First-principles data

r²SCAN gives Na2ThSb2 (P-3m1) an average electron effective mass of 0.64 m₀.

HISS gives Al1 Au2 In1 S2 Se2 (P1, triclinic) an average electron effective mass of 0.62 m₀.